rev-vdW-DF2 run on Ge₂SeTe in P2₁/m, #11, nanosheet, number of layers: 1 finished: formation energy = -0.1 eV/atom
SevenNet-l3i5 (machine-learned potential) run on LiTiO2 in P4/mmm, H substituting for O (next to 4 Li and 2 Ti), 1 in 16 finished: substitution energy = 4.9 eV
PBEsol+U run on layered Li₂MnO₃, substitutional F on the O site (site 2 of 2), 1/18 substitution finished: net spin moment of the cell = 1 μB, largest spin moment on one atom = 3.588 μB
AM05 run on zinc-blende SiGe in F-43m, neutral Li interstitial, 54-atom cell, Si-rich (remark: doubtful: it includes the strain energy of another functional's geometry) finished: formation energy = 0.4 eV
DFT-PBEsol run on CdAs₂ (cadmium diarsenide) in I4₁22, #98 finished: bulk modulus = 45 GPa
DFT-PBE run on NiAs-type scandium monotelluride(101̄0), 3.5 Å slab finished: work function = 3.7 eV
DFT-PBEsol run on GeNi₂Si in P2₁, #4 finished: volume = 12 Å³/atom
PBE+D3(BJ) run on Ti2S3Se in P3m1, neutral Ti vacancy (next to 6 S), 24-atom cell (remark: doubtful: the average over energy may be far from the value at the Fermi level itself, and can even change the other way) finished: density of states within about 0.4 eV of the Fermi level = 0.423 states/eV per atom
DFT-PBEsol run on HfN₃Zr₂(010) in Immm, #71, 9.1 Å slab finished: mean distance to the nearest neighbour = 2.189 Å, distance between the film's outermost nuclei = 6.903 Å, shortest distance between two atoms = 2.108 Å
rSCAN run on WC-type molybdenum mononitride in P6̄m2, #187 finished: density of states within about 0.4 eV of the Fermi level = 0.547 states/eV per atom
optB86b-vdW run on TiSiO₄ (titanium orthosilicate) in Pmn2₁, #31, (010) face, 9.0 Å slab finished: ionization potential = 7.8 eV
DFT-r2SCAN run on CuTh₂(101) in I4/mcm, #140, 11.1 Å slab finished: mean distance to the nearest neighbour = 2.910 Å, distance between the film's outermost nuclei = 9.497 Å, shortest distance between two atoms = 2.762 Å
DFT-PBE run on Fe₃Pd in Cmmm, #65 finished: magnetic moment = 2.1 μB/atom
rigid-ion Morse (force field) run on 1T-Li₂MnO₂(0001), 10.5 Å slab finished: surface energy = 0.7 J/m2
DFT-r2SCAN run on BaS₂Te(100) in P4̄2₁m, #113, 10.8 Å slab finished: mean distance to the nearest neighbour = 2.629 Å, distance between the film's outermost nuclei = 10.05 Å, shortest distance between two atoms = 2.408 Å
DFT-PBEsol run on Cs5ClBr4 in I4/m finished: electron effective mass = 0.37 m_e